Simulation summary

model W native-oxide surface (amorphous WO3, 4.1 OH sites/nm²) with respect to amorphous HfO2 (6.7 OH sites/nm²), initial uptake of MoO2Cl2 with no inhibitor, precursor partial pressure 10 Pa
functional: transition-state theory on ωB97M-V//r2SCAN+rVV10 (no better than guessing on published processes)
remark: r2SCAN+rVV10 missed its lab check on sticking probabilities; first steps on ideal surfaces, not a film's selectivity; one patch of a glass that a learned potential made; the limits are for a further step that takes 1 s or no time; this approach missed its lab check on selectivity; uptake on oxidised W may be too low
lower bound on log₁₀(r_W,ox/r_HfO2) for oxidized W at 250 °C: -3.1
upper limit of log10 of the uptake rate on oxidised W over that on HfO2 at 250 °C: -1.9